First-principles data

compound & symmetry & case & method & result & observed \\
\hline
(11$\bar{2}$0)-oriented ZnAlAsS surface & R3m & - & r2SCAN & surface energy 0.66 J/m2 & - \\
zircon LuVO$_{4}$ & - & - & r2SCAN & density 6.29 g/cm³; energy above competing phases -195 meV/atom; cohesive energy 6.64 eV/atom & density = 6.23 g/cm³ (zircon type) \\
Zr3Ti3Mo4Te3Se7S10 & P3 & - & r2SCAN & calculated band gap 0.00 eV & - \\
Rb$_{8}$Al$_{8}$O$_{15}$(O$_{2}$) & P1 & - & r2SCAN & bulk modulus 63 GPa & - \\
ZnReSiO$_{2}$N$_{2}$ & P$\bar{4}$m2 & - & r2SCAN & electronic permittivity by r2SCAN 5.79 & - \\
Cs3Li2CuTe3 & Cmme & - & HSE06 & calculated band gap 2.78 eV & - \\
Li17MnN6 & Pmm2 & - & r2SCAN & volume 11.2 Å³/atom & - \\
Cs2CrO4 & Pnma & (102) surface, no spin & r2SCAN & surface energy 0.23 J/m2 & - \\